DFT results

Formula, Functional, Barrier strain magnitude [%]
cation-first GaIn3PAs3/Ga2AsSb interface with Ga2AsSb under −1% strain, DFT-PBEsol, 1.69
"Al3InP2As2 on SiGe6Sn at −0.8% strain, cation first", DFT-PBEsol, 0.563
cation-first Al4AsSb3/GaIn3As4 interface with GaIn3As4 under −1% strain, DFT-PBEsol, 1.93
cation-first MgZnCd2Se4/GaInAs2 interface with GaInAs2 under +0.25% strain, DFT-PBEsol, 0.764
AlP/Si with a cation-terminated interface at +1% strain, DFT-PBEsol, 0.335
cation-first MgCd3S3Te/InAs interface with InAs under −2.5% strain, DFT-PBEsol, 0.340
"In4P3As on GaInAs2 at +1% strain, cation first", DFT-PBEsol, 0.0335
cation-first AlGaAs2/GaAs interface with GaAs under −1% strain, DFT-PBEsol, 1.13